First-principles data

Y10Si3Se7 (C2/m) | DFT (r2SCAN) | N(E_F): 0.33 per eV per atom
CsVSe₃ (C222₁, No. 20) | r²SCAN+rVV10 | abs(C_Q) for V: 3.87 MHz | highest pure quadrupole resonance frequency of vanadium: 0.793 MHz
ordered InSb₀.₇₅As₀.₂₅ (P-43m, No. 215) | r²SCAN+rVV10 | In 5s electron count per atom (filled states): 1.1 | occupied In 5s band center relative to the Fermi level: -5.93 eV | In 5p electron count per atom (filled states): 1.8 | Sb 5s electron count per atom (filled states): 1.5 | occupied Sb 5s band center relative to the Fermi level: -9.30 eV | Sb 5p electron count per atom (filled states): 3.5
TaNbCrMn (P4mm) | DFT (r2SCAN) | real part of the dielectric function at 633 nm: 13 | imaginary relative permittivity (2nk) at 633 nm: 29
BaMgS2 (Pnma) | r²SCAN+rVV10 | abs(C_Q) for Mg: 4.54 MHz | highest pure quadrupole resonance frequency of magnesium: 1.36 MHz
Ti3PSe3 (I4132) | DFT (r2SCAN) | reflectance dip wavelength: 460 nm | dip reflectivity R_dip: 32 %
U2H2BrCl3 (P3m1) | hybrid DFT (HSE06) | theoretical E_g: 2.37 eV
W₂CrB₂ (P4/mbm, No. 127) | DFT (r2SCAN) | volume per atom: 10.6 Å^3/atom
germanium(II) iodide (P6₃mc, No. 186) | r²SCAN+rVV10 | elastic stiffness constant C11: 43.7 GPa | elastic stiffness constant C12: 12.8 GPa | elastic stiffness constant C13: 8.4 GPa | elastic stiffness constant C33: 24.1 GPa | elastic stiffness constant C44: 6.4 GPa
ordered Mg₀.₇₅Cd₀.₂₅O (Cmmm, No. 65) | DFT (r2SCAN) | Cd 4d electron count per atom (filled states): 9.9 | band center ε_4d − E_VBM of occupied Cd states: -6.64 eV | O 2p electron count per atom (filled states): 5.5 | band center ε_2p − E_VBM of occupied O states: -2.24 eV
Rb₃Ag₂ZnF₉ (P-3m1, No. 164) | DFT (r2SCAN) | net magnetic moment μ: 0.00 μB/atom
Ac₄AuS₇ (C2/m, No. 12) | r²SCAN+rVV10 | mean Au Bader volume: 25.0 Å3 | mean Ac Bader volume: 24.4 Å3 | mean S Bader volume: 28.9 Å3
Ca₃CuIn₃Sn₂ (P-62m, No. 189) | DFT (r2SCAN) | bulk modulus K: 50 GPa
GeRuS (Pmn2₁, No. 31) | DFT (r2SCAN) | bulk modulus K: 153 GPa
Ru₃Si (P4/mmm, No. 123) | DFT (r2SCAN) | plasma frequency: 5.86 eV | rms Fermi velocity ⟨v_F²⟩^(1/2): 5.28 ×10⁵ m/s | ρ_0 × λ: 8.35 ×10⁻¹⁶ Ω m² | minimum plasma frequency: 4.93 eV | max. plasma freq.: 6.28 eV | ρλ product along the best axis: 7.36 ×10⁻¹⁶ Ω m²
AgPb(CO₃)₂ (C2/c, No. 15) | DFT (r2SCAN) | effective hole mass parallel to a: 0.85 m0 | m_h* (∥ b): 5.1 m0 | hole effective mass m_h* normal to the (001) plane: 20 m0